{"compound": "hafnium zirconium niobium oxide (HfZrNb2O8)", "space_group": "Pm, #6", "method": "GGA-PBE", "average distance from the Nb site to its 5 nearest neighbors [Å]": 2.100}